Calculated properties

Be4CdZn3Se8 in P3m1 by PET-MAD-S 1.6 (machine-learned potential) -> formation enthalpy -0.83 eV per atom
ordered In0.75Ga0.25As in Amm2 by r2SCAN -> formation enthalpy -0.39 eV per atom
Sr3Se2Te in P-3m1 by PET-OMAD-S (machine-learned potential) -> formation enthalpy -1.96 eV per atom
HfTaPdSb3 in I212121 by r2SCAN -> formation enthalpy -0.32 eV per atom